Computed values

amorphous InGaZnO4, O atom (bonded to 2 In and 1 Zn at 1.98 to 2.14 Å), defect-free, quenched sample 1 by r2SCAN (remark: such values missed their lab check; a learned potential made the glass) => nuclear quadrupole coupling constant C_Q of ¹⁷O 3.68 MHz, EFG tensor asymmetry 0.76